DFT results

Task: estimate the r2SCAN+rVV10//rev-vdW-DF2 result for CH3NC(CH3)O on Ir(111) (remark: the same calculation in rev-vdW-DF2 missed its lab check).
Answer: energy of formation from CH4(g), NH3(g), H2O(g) and H2(g) 2.13 eV

Q: What does RPBE//rev-vdW-DF2 give for CFCO on Rh(211) (remark: the same calculation in rev-vdW-DF2 missed its lab check)?
A: The energy of formation from H2O(g), CH4(g), HF(g) and H2(g) is 3.94 eV.

Q: What does r2SCAN+rVV10//rev-vdW-DF2 give for Al(CH3)2 on Ru(10-11) (remark: the same calculation in rev-vdW-DF2 missed its lab check; some starts fell apart, so it may be short-lived)?
A: The ΔEf (vs. Al(s), CH4(g), H2(g)) is -0.89 eV.

Task: estimate the optB88-vdW//rev-vdW-DF2 result for CHNH/Mo3Si(110) (Si-terminated) (remark: the same calculation in rev-vdW-DF2 missed its lab check).
Answer: formation energy referenced to gas-phase CH4, NH3 and H2 1.26 eV